| crystal | symmetry | case | functional | remark | result |
|---|---|---|---|---|---|
| (012̄) triclinic CdSnGeAsP surface | No. 1 | outermost layer Ge, subsurface Sn and, on the other side, outermost layer As, subsurface P | r²SCAN | - | mean surface energy γ 0.50 J/m2; mean tensile surface stress averaged over in-plane directions 1.1 N/m |
| (001) tetragonal LaIrGe surface | No. 109 | outermost layer La, subsurface Ge and, on the other side, outermost layer Ir, subsurface Ge | r²SCAN | - | mean surface energy γ 1.53 J/m2; mean tensile surface stress averaged over in-plane directions -0.5 N/m |
| (101) orthorhombic ScNiRu surface | No. 74 | outermost layer Ni, subsurface Sc and, on the other side, outermost layer Sc, subsurface NiRu₂ | r²SCAN | - | mean surface energy γ 2.17 J/m2; mean tensile surface stress averaged over in-plane directions 2.8 N/m |
| (100) Heusler LuPd₂In surface | - | outermost layer 2 Pd, subsurface LuIn and, on the other side, outermost layer LuIn, subsurface 2 Pd | r²SCAN | - | mean surface energy γ 1.53 J/m2; mean tensile surface stress averaged over in-plane directions 1.6 N/m |
| (201̄) monoclinic Cu₂CdSnTeSe₃ surface | No. 8 | outermost layer CdSe₂, subsurface Sn and, on the other side, outermost layer Cu₂TeSe, subsurface Sn | r2SCAN+rVV10 | - | mean surface energy γ 0.53 J/m2; mean tensile surface stress averaged over in-plane directions 0.7 N/m |
| (010) monoclinic Ni₃Se₄O₁₀Cl₂ surface | No. 12 | outermost layer 3 O, subsurface Ni and, on the other side, outermost layer NiCl₂, subsurface 3 O | r2SCAN+U | - | mean surface energy γ 0.41 J/m2; unoccupied surface-state depth (E_c − E_ss) 0.37 eV; mean tensile surface stress averaged over in-plane directions -0.3 N/m |
| (111̄) monoclinic Ag₄MnGe₂S₇ surface | No. 9 | outermost layer S, subsurface Ag | r²SCAN | - | mean surface energy γ 0.30 J/m2; mean tensile surface stress averaged over in-plane directions -0.1 N/m |
| ErCuGe | P63mc | (10-12) surface, ending in Cu over Ge and 2 Er and, on the other side, ending in Ge over Cu and 2 Er | r²SCAN | - | mean surface energy γ 1.40 J/m2; mean tensile surface stress averaged over in-plane directions 0.9 N/m |
| (001) tetragonal Ag₆CrSiO₈ surface | No. 141 | outermost layer 4 Ag, subsurface 4 O and, on the other side, outermost layer 4 O, subsurface Ag | r²SCAN | - | mean surface energy γ 0.81 J/m2; mean tensile surface stress averaged over in-plane directions 0.2 N/m |
| (001) orthorhombic CaMgSnO₄ surface | No. 74 | outermost layer Sn₂O₄, subsurface Ca and, on the other side, outermost layer Ca, subsurface 2 O | r²SCAN | - | mean surface energy γ 1.11 J/m2; energy of filled surface states above the top of the valence band 0.17 eV; unoccupied surface-state depth (E_c − E_ss) 0.59 eV; mean tensile surface stress averaged over in-plane directions 2.0 N/m |
| (100) cubic Ti₃AlC₄ surface | No. 221 | outermost layer Ti₂C₂, subsurface TiAlC₂ and, on the other side, outermost layer TiAlC₂, subsurface Ti₂C₂ | r²SCAN | - | mean surface energy γ 1.61 J/m2; mean tensile surface stress averaged over in-plane directions 3.9 N/m |
| (0001) rhombohedral LaMg₂Al₉ surface | No. 166 | outermost layer a half-occupied layer of Mg, subsurface Al and, on the other side, outermost layer a half-occupied layer of Mg, subsurface 3 Al | r²SCAN | - | mean surface energy γ 0.93 J/m2; mean tensile surface stress averaged over in-plane directions 0.9 N/m |
| (010) monoclinic Ba₂ErCl₇ surface | No. 14 | outermost layer Cl, subsurface Er and, on the other side, outermost layer Ba, subsurface Cl and Cl | r2SCAN+rVV10 | - | mean surface energy γ 0.48 J/m2; energy of filled surface states above the top of the valence band 0.67 eV; mean tensile surface stress averaged over in-plane directions 0.1 N/m |
| (001) defect chalcopyrite cadmium gallium telluride surface | No. 82 | outermost layer a half-occupied layer of Ga, subsurface 2 Te | r2SCAN+rVV10 | - | mean surface energy γ 0.63 J/m2; energy of filled surface states above the top of the valence band 0.22 eV; unoccupied surface-state depth (E_c − E_ss) 0.56 eV; mean tensile surface stress averaged over in-plane directions 0.8 N/m |
| (021) monoclinic SrNiRuO₆ surface | No. 5 | outermost layer O, subsurface 2 O and, on the other side, outermost layer O, subsurface Ni | r2SCAN+U | - | mean surface energy γ 0.68 J/m2; mean tensile surface stress averaged over in-plane directions -0.1 N/m |
| CaCu4Al8 | I4/mmm | (100) surface, ending in Al over Al and 4 Cu and, on the other side, ending in CaAl4 over Al | r²SCAN | - | mean surface energy γ 1.08 J/m2; mean tensile surface stress averaged over in-plane directions 2.0 N/m |
| (100) antiperovskite Ni₃InN surface | - | outermost layer Ni₂N, subsurface NiIn and, on the other side, outermost layer NiIn, subsurface Ni₂N | r²SCAN | - | mean surface energy γ 1.29 J/m2; mean tensile surface stress averaged over in-plane directions 4.5 N/m |
| Al4CON2 | I-42m | (110) surface, ending in Al2CO over Al2N2 and, on the other side, ending in Al2N2 over Al2CO | r²SCAN | - | mean surface energy γ 2.26 J/m2; energy of filled surface states above the top of the valence band 0.62 eV; mean tensile surface stress averaged over in-plane directions -0.5 N/m |
| Sr4YIn5 | P4/mmm | (100) surface, ending in In (out of 5 In) over Sr4Y and, on the other side, ending in 4 In (out of 5 In) over Sr4Y | r²SCAN | - | mean surface energy γ 0.90 J/m2; mean tensile surface stress averaged over in-plane directions 0.2 N/m |
| (310) monoclinic LuTiO₃ surface | No. 9 | outermost layer Ti₂O₃, subsurface 2 O and O and, on the other side, outermost layer Ti₂O₃, subsurface 2 O and TiO | r2SCAN+U | - | mean surface energy γ 0.98 J/m2; mean tensile surface stress averaged over in-plane directions 0.8 N/m |
| (001) inverse spinel dizinc stannate surface | No. 74 | outermost layer Zn, subsurface 2 O and, on the other side, outermost layer Sn₂O₄, subsurface Zn | r²SCAN | - | mean surface energy γ 1.39 J/m2; energy of filled surface states above the top of the valence band 0.92 eV; unoccupied surface-state depth (E_c − E_ss) 0.15 eV; mean tensile surface stress averaged over in-plane directions 0.8 N/m |
| (110) luzonite-type In₀.₂₅Ga₀.₇₅N surface | - | outermost layer N, subsurface 2 Ga and, on the other side, outermost layer InGaN₂, subsurface N | r²SCAN | - | mean surface energy γ 1.78 J/m2; energy of filled surface states above the top of the valence band 0.12 eV; mean tensile surface stress averaged over in-plane directions -0.3 N/m |
| (010) orthorhombic TaNi₃ surface | - | outermost layer 2 Ni, subsurface TaNi and, on the other side, outermost layer TaNi, subsurface 2 Ni | r²SCAN | - | mean surface energy γ 2.94 J/m2; mean tensile surface stress averaged over in-plane directions 2.1 N/m |
| (110) monoclinic ordered Mg₀.₂₅Zn₀.₇₅F₂ surface | No. 8 | outermost layer F, subsurface F and Mg and, on the other side, outermost layer F, subsurface F and Zn | r²SCAN | - | mean surface energy γ 0.42 J/m2; mean tensile surface stress averaged over in-plane directions 0.9 N/m |
| (001) monoclinic Ta₃VO₈ surface | No. 8 | outermost layer 2 O, subsurface TaVO and, on the other side, outermost layer O, subsurface O and TaO | r²SCAN | - | mean surface energy γ 0.95 J/m2; mean tensile surface stress averaged over in-plane directions 4.0 N/m |
| (100) orthorhombic Ba₅ZrN₄F₂ surface | No. 38 | outermost layer Ba₂N, subsurface ZrN₂ and, on the other side, outermost layer BaF₂, subsurface Ba₂N | r²SCAN | The ionisation energy lies outside the usual range, so it may be wrong | mean surface energy γ 0.52 J/m2; unoccupied surface-state depth (E_c − E_ss) 0.64 eV; mean tensile surface stress averaged over in-plane directions 0.6 N/m |
| (110) tetragonal La₃In₄Ge surface | No. 140 | outermost layer 2 In, subsurface La and, on the other side, outermost layer La₂In₄, subsurface 2 In | r²SCAN | - | mean surface energy γ 0.95 J/m2; mean tensile surface stress averaged over in-plane directions 1.6 N/m |
| (111) type-I clathrate Ba₄Au₃Si₂₀ surface | - | outermost layer Si, subsurface Ba and 3 Si and, on the other side, outermost layer Si, subsurface 3 Si | r²SCAN | - | mean surface energy γ 0.87 J/m2; mean tensile surface stress averaged over in-plane directions 0.2 N/m |
| (100) cubic Hf₃ZrBN₃ surface | No. 221 | outermost layer HfZrN₂, subsurface Hf₂BN and, on the other side, outermost layer Hf₂BN, subsurface HfZrN₂ | r²SCAN | - | mean surface energy γ 1.68 J/m2; mean tensile surface stress averaged over in-plane directions 3.5 N/m |
| (110) tetragonal Pr₉Ga₄ surface | No. 87 | outermost layer Pr, subsurface Pr and Ga and, on the other side, outermost layer Ga, subsurface Pr and Pr | r²SCAN | - | mean surface energy γ 1.02 J/m2; mean tensile surface stress averaged over in-plane directions 1.1 N/m |
| (100) monoclinic BaCoF₄ surface | No. 9 | outermost layer BaCoF₄, subsurface BaCoF₄ | r2SCAN+U | - | mean surface energy γ 0.55 J/m2; unoccupied surface-state depth (E_c − E_ss) 0.27 eV; mean tensile surface stress averaged over in-plane directions 0.9 N/m |
| Ca5As3 | P63/mcm | (0001) surface, ending in 2 Ca over Ca3As3 and, on the other side, ending in Ca3As3 over 2 Ca | r2SCAN+rVV10 | - | mean surface energy γ 0.79 J/m2; mean tensile surface stress averaged over in-plane directions 0.4 N/m |